{"compound": "Al6Ir5", "space_group": "C2/m, monoclinic", "system": "cadmium on the aluminum site (Cd_Al) (12-fold site), 1 in 18", "method": "MACE-MPA-0 (machine-learned potential)", "ΔE_sub [eV]": 2.18}
{"compound": "Al6Cu3Rh", "space_group": "P3m1, trigonal", "system": "gallium on the aluminum site (Ga_Al) (site 1 of 6), 1 in 18", "method": "r2SCAN+SOC", "ΔE_sub [eV]": 0.26}
{"compound": "InYSe3", "space_group": "R3m, rhombohedral", "system": "arsenic on the selenium site (As_Se) (next to 1 In), 1 in 21", "method": "DFT (LDA)", "remark": "doubtful: it includes the strain energy of another functional's geometry", "ΔE_sub [eV]": 2.17}
{"compound": "Pt2YSi", "space_group": "Pnma, orthorhombic", "system": "aluminum on the silicon site (Al_Si), 1 in 8", "method": "MS0", "remark": "doubtful: it includes the strain energy of another functional's geometry", "ΔE_sub [eV]": -0.34}